Simulation summary

## clean wurtzite ZnO(10-10) surface, etch step *OH + *OH → *O + H2O(g) (H2O forming from OH and a neighbouring OH; once the site has reacted with 2 HF), periodic slab with a lateral area of 1.34 nm²
transition-state theory on rev-vdW-DF2//r2SCAN+rVV10 results
remark: not checked against measurements; the initial surface may have a lower form; the products lie above the transition state
log10 of the rate constant of crossing the barrier in s⁻¹ (25 °C): -12.6
log10 of the rate constant of crossing the barrier in s⁻¹ (250 °C): -1.5
log10 of the rate constant of crossing the barrier in s⁻¹ (600 °C): 4.5

## AlN (aluminum nitride), point defect Ti_i, RTA at 300 K, q = +2, S = 2/2, n_def = 1×10²⁰ cm⁻³, without phonon–carrier scattering
HSE06 (partly with r2SCAN force constants) + T-matrix and Boltzmann transport results
remark: the same calculation in r2SCAN missed its lab check on dopants that give free carriers; the defect's scattering is probably a little low; leaves out scattering by the defect's spin or reorientation
phonon frequency (below which 50% of the heat is carried): 3.1 THz
phonon mean free path (below which 50% of the heat is carried): 670 nm

## amorphous In-Ga-O with In:Ga = 1:2, Ga atom (bonded to 4 O; 2.77 Å from the defect) at interstitial H (charge +1; as a hydroxyl; nearest metals Ga at 2.5 Å, Ga at 2.6 Å, Ga at 2.8 Å, Ga at 2.9 Å and In at 3.1 Å)
HSE06 on r2SCAN geometries results
remark: such values missed their lab check; a learned potential made the glass; includes a lasting rearrangement of the glass; the sign means little, as η is near 1
quadrupole coupling C_Q of ⁷¹Ga: 18.4 MHz

## magnesium at the coincidence-lattice interface between Mo(110) and bcc Ta(110), area per solute 0.63 nm², surface cell ratio 9:8, relative rotation 19.5°, residual Ta strain 1.1% / 1.1%
r2SCAN meta-GGA results
remark: not checked against measurements; an idealized interface, with no sites tried inside the Ta; an atom of the conductor has entered the other material
segregation energy from a substitutional site in bulk Mo (negative if bound) (most stable site): 0.14 eV

## OH-terminated anatase TiO2(001) (4.7 terminal OH nm⁻²), surface O atom (bonded to H and Ti, and to B of the adsorbate; donating an H bond to O; 0.1 Å below the adsorbate-free surface's top heavy atom) beside intact adsorbed BF3, surface coverage 0.78 nm⁻²
HSE06 ΔSCF on r2SCAN+rVV10 geometries results
remark: its lab check passed, but had no case like this; the real surface's full reconstruction is left out
core-level O 1s binding energy (from the vacuum level of the adsorbate-free surface, calibrated to one measured line): 537.49 eV
core-level O 1s binding-energy shift (relative to the substrate's own line): 1.74 eV

## alpha-Al2O3 (R-3c), nearest-neighbor Si_Al–Ca_Al pair, charge +1, spin 1/2, about C1 symmetry, nucleus: O with 3 Al at 1.86 to 1.94 Å, 1 O at 2.12 Å and 1 Ca at 2.13 Å, 2.12 Å from the atom with the most spin
DD-PBE0 on HSE06 geometries results
isotropic ¹⁷O hyperfine coupling a: -77.0 MHz
axial ¹⁷O hyperfine coupling b (A∥ = a + 2b): -72.1 MHz
quadrupole coupling eQVzz/h of ¹⁷O: -6.65 MHz
net spin on the atom (in its Voronoi cell): 0.427 electrons

## bare rutile SnO2(110), ordered monolayer of the carboxylic acid C13H10O2 (R-COOH → RCOO* + H*, R = biphenyl-4-yl, H* on a surface anion), 2.33 molecules/nm², 1 per cell
BEEF-vdW on rev-vdW-DF2 geometries results
remark: this kind of calculation missed its lab check; sensitive to the slab's thickness; such changes were mostly too negative
change in work function on coating (the step in the vacuum level, with no band bending): -1.94 eV

## Ge dangling bond (backed by three O) after Br addition, near the GeO2/Ge(001) interface, distance from interface 2 into the amorphous GeO2: 3.6 Å
HSE06 hybrid DFT results
remark: one site in one model; shallow levels aren't counted; a lower structure may be missing
stable charge across the gap of Ge: 0.00 e

## cleavage of the Zr–O bond of Zr(OSiH3)2(OH)–OSiH3, a molecular model of zirconium silicate, by HF together with H3O⁺ in water, reactants plus 3 explicit H2O, preformed etchant complex conc. 1 M, incoming group attaches to the metal first
ωB97M-V/SMD//B3LYP-D4 results
remark: this method missed its lab check; the change with temperature is unreliable; the metal has fewer neighbors than in many solids, so may react far more easily than its film; the metal may hold too few waters; ωB97M-V's barriers on metals are below measured ones; forms with a further bridge, which can be much lower, were left out
Gibbs energy barrier at 80 °C (largest rise from the reactants or any minimum reached first): 29.5 kJ/mol
log10 of the Eyring rate per bond in s⁻¹ (80 °C, 1 mol/L of preassociated etchant): 8.5

## non-crystalline InGaZnO4, reaction Ga-O + CH3OH → Ga-OCH3 + H-O of one molecule with one Ga-O bond, at one 1.85 Å bond picked as typical, with the attacked Ga bonded to 4 O, and the leaving O to 1 Ga, 1 Zn and 1 In at angles of 112° and 119° to the bond
PBE0-D3(BJ) on r2SCAN+rVV10 geometries results
remark: a learned potential made the glass; the molecule falls apart with no barrier; the attacked bond doesn't fully break
calculated gap of the cell at Γ (in the product): 3.42 eV

## N2O adsorbed on Ru(0001) precovered with 5.9 Cl per nm², 1.02 nm² cell
RPBE//rev-vdW-DF2 results
remark: the same calculation in rev-vdW-DF2 missed its lab check on clean surfaces; an adsorbed state may be short-lived
change in adsorption energy from the clean surface (positive if weaker): 0.04 eV

## O_i in a-In-Ga-Zn-O (In:Ga:Zn = 1:4:1), site that relaxes to a peroxide ion in charge state 0, with one O bonded to Ga at 1.94 Å and In at 2.22 Å and the second O to two Ga at 1.93 and 2.27 Å, EF = E_CBM, μ referenced to ½O2
HISS results
remark: a learned potential made the glass; not checked against measurements, and a related check on crystals missed; one site in one model
formation energy (charge 0): 1.36 eV
formation energy (charge -2): -3.11 eV